| Formula | Symmetry | System | Theory | Remark | Result |
|---|---|---|---|---|---|
| amorphous In-Ga-Zn oxide (In:Ga:Zn = 2:1:1) | - | O atom (of a hydroxyl; neighbours Ga at 1.98 Å (which has 4 O), Zn at 2.26 Å (5 O), In at 2.28 Å (6 O); H at 1.016 Å; 1.02 Å from the defect) at interstitial H (charge +1; as a hydroxyl; nearest metals Ga at 2.3 Å, Zn at 2.5 Å, In at 2.7 Å, Ga at 2.7 Å and Zn at 2.8 Å) | r2SCAN with a full core hole | such values missed their lab check; a learned potential made the glass | O K-edge absorption onset shift relative to the same atom without the defect 1.69 eV; O K-edge absorption centroid shift relative to the same atom without the defect 1.13 eV |
| tantalum disilicide | P6<sub>2</sub>22, no. 180 | vanadium-for-silicon substitution, element-rich limits at μ<sub>i</sub> = μ<sub>i</sub>(pure element) or where a vacancy formation energy reaches zero, other compounds neglected | RPBE on r2SCAN geometries | not checked against measurements | solution energy of V under Ta-rich conditions, relative to bulk V 0.58 eV; solution energy of V under Si-rich conditions, relative to bulk V 1.25 eV |
| RhH(CO)<sub>4</sub> on NH-precovered Rh(111) (6.0 NH/nm²) | - | periodic surface cell of 1.01 square nanometres | r2SCAN+rVV10//rev-vdW-DF2 | the same calculation in rev-vdW-DF2 missed its lab check on clean surfaces; a bond is so stretched that an adsorbate may be little more than its pieces; the layer rearranges into a higher form than its reference, and a lower one may exist; an adsorbed state may be short-lived; it may split as it lands; the slab's lower magnetic state isn't used | adsorption energy (negative values indicate binding) -3.58 eV; change in E<sub>ads</sub> with respect to the pristine surface (positive = less strongly bound) 0.82 eV |
| a single W adatom on two layers of pseudomorphic Rh on Ru(0001) | - | - | transition-state theory on RPBE with PBEsol's prefactor | not checked against measurements; the added element's arrangement is assumed | surface-diffusion hop rate per path, lowest-barrier direction, 25 °C 22000 s⁻¹; surface-diffusion hop rate per path, lowest-barrier direction, 100 °C 950000 s⁻¹; surface-diffusion hop rate per path, lowest-barrier direction, 250 °C 6.9e+07 s⁻¹; surface-diffusion hop rate per path, lowest-barrier direction, 400 °C 7.4e+08 s⁻¹ |